First-principles data

| compound | symmetry | system | functional | remark | result |
|---|---|---|---|---|---|
| monoclinic ZrO₂ | P2₁/c, monoclinic | complex formed by Mg at the Zr position and C at the O position (MgZr–CO), charge +2, at a 3-fold site of O, C1 symmetry, local vibrational mode: the highest of 3, mainly a stretch of O-C | HSE06 at r²SCAN's lattice | its lab check passed, but had no case like this | harmonic vibrational frequency 1346 1/cm |
| β-Si₃N₄ | P6₃/m, hexagonal | complex formed by interstitial O and C at the N position (Oᵢ–C_N), charge +2, C1 symmetry, local vibrational mode: the 2nd highest of 2, in a phonon gap | r2SCAN meta-GGA | its lab check passed, but had no case like this; may lie within the host's longitudinal optical band | harmonic vibrational frequency 761 1/cm; vibrational frequency in the harmonic approximation with the defect's C labelled as ¹³C rather than ¹²C 760 1/cm; ¹⁸O-labelled mode wavenumber in the harmonic approximation (label replacing the ¹⁶O of the defect) 754 1/cm |
| bixbyite In₂O₃ | Ia3̄, cubic | complex formed by Zn at the In position and C at the O position (ZnIn–CO), charge +3, C1 symmetry, local vibrational mode: the highest of 3, mainly a stretch of O-C | HSE06 at r²SCAN's lattice | its lab check passed, but had no case like this | harmonic vibrational frequency 1408 1/cm |
| adsorbate-free α-Al₂O₃(0001) | - | band of the rock of CH3 bonded to Si (mixed with the antisymmetric Si-C stretch of CH3 bonded to Si; the 3rd highest in wavenumber of 3 such; 2 modes per cell) at the reacting site after the step SiMe3(NMe2) → SiMe3* + NMe2*, cell area 1.4 nm² | DFT (PBEsol) | such values missed their lab check in r2SCAN+rVV10; the product may have lower forms | ω_harm (intensity-weighted mean) 691 1/cm |